DFT results

[LAK ΔSCF on r2SCAN geometries] amorphous InGaZnO4, Zn atom (with a share of the trapped electrons; neighbours O at 2.02, 2.05, 2.11 and 2.43 Å; nearest metal In at 2.69 Å; 2.67 Å from the defect) at interstitial H (charge -1; as a hydroxyl; nearest metals Ga at 2.3 Å, Ga at 2.4 Å, Ga at 2.7 Å, Zn at 2.7 Å and Zn at 2.7 Å) (remark: not checked against measurements; a learned potential made the glass; the structure isn't a minimum in HSE06; it may ionize in a larger cell; metals trap two of the electrons, and in HSE06 such forms are almost never as stable as charge +1; includes a lasting rearrangement of the glass; without the cell's charged background, about 0.2 eV higher per unit of positive charge): Zn 2p BE shift vs. mean Zn BE of the defect-free film = -0.10 eV
[ωB97M-V//r2SCAN+rVV10] XeF2 adsorbed on α-cristobalite SiO2(101) with 4.9 single silanols per nm², coverage 0.61 per nm², reacted: split into XeOHF (with OH from the surface, unbound) and F (on Si), 1 Xe-F bond opened (remark: the same calculation in r2SCAN+rVV10 missed its lab check; other products may be lower): energy change on reactive adsorption of the gas-phase molecule (negative if exothermic) = -0.72 eV